First-principles data

tetragonal Rb₂NaAuO₂ in No. 139 was studied in DFT (r2SCAN), where its ΔE_f equals -1.07 eV atom⁻¹.
triclinic CoHBO₃ in No. 2 was studied in DFT (r2SCAN), where its ΔE_f equals -1.68 eV atom⁻¹.
Within r2SCAN+U, triclinic Li₂VTeO₆ in No. 1 is found to have a ΔE_f of -1.98 eV atom⁻¹.
Within DFT (r2SCAN), orthorhombic Na₂CrO₃ in No. 70 is found to have a ΔE_f of -2.02 eV atom⁻¹.
trigonal LiFe(TeO₃)₂ in No. 143 was studied in r2SCAN+U, where its ΔE_f equals -1.48 eV atom⁻¹.
Within hybrid DFT (HSE06), tetragonal FeO₂ (iron dioxide) in No. 122 is found to have a ΔE_f of -1.00 eV atom⁻¹.
Within DFT (r2SCAN), double perovskite Y₂CoRuO₆ is found to have a ΔE_f of -2.53 eV atom⁻¹.
tetragonal Mn₂Cu₃Be₃ in No. 139 was studied in DFT (r2SCAN), where its ΔE_f equals 0.01 eV atom⁻¹.
Within DFT (r2SCAN), tetragonal BaCr₂Se₂ in No. 139 is found to have a ΔE_f of -1.06 eV atom⁻¹.
Within HSEsol, RbMgSb in P63/mmc is found to have a ΔE_f of -0.55 eV atom⁻¹.
Within r2SCAN+rVV10, Ru3As4Te2 in P21/c is found to have a ΔE_f of -0.48 eV atom⁻¹.
Within hybrid DFT (HSE06), triclinic LuHfTaO₆ in No. 2 is found to have a ΔE_f of -3.42 eV atom⁻¹.
Within DFT (r2SCAN), tetragonal LaThAl₂ in No. 119 is found to have a ΔE_f of -0.38 eV atom⁻¹.
Within DFT (r2SCAN), hexagonal KCu₂Te₂ in No. 194 is found to have a ΔE_f of -0.45 eV atom⁻¹.
tetragonal LiCeMgAu in No. 129 was studied in DFT (r2SCAN), where its ΔE_f equals -0.35 eV atom⁻¹.
trigonal IrTeBr in No. 156 was studied in DFT (r2SCAN), where its ΔE_f equals -0.34 eV atom⁻¹.